Calculated properties

Formula	System	Method	Remark	F 1s core-electron binding energy shift (ΔCEBE) relative to F bound to Ti in an isolated TiF4 molecule [eV]
hydroxylated m-HfO2(-111) slab with 2.3 singly coordinated and 2.3 bridge-bonded OH groups per nm² of surface	F atom (bonded to Ti, and to Hf of the surface; one of 2 alike) of intact adsorbed TiF4, coverage 0.76 per nm²	PBEsol ΔSCF on r²SCAN+rVV10 geometries	not checked against measurements	-2.42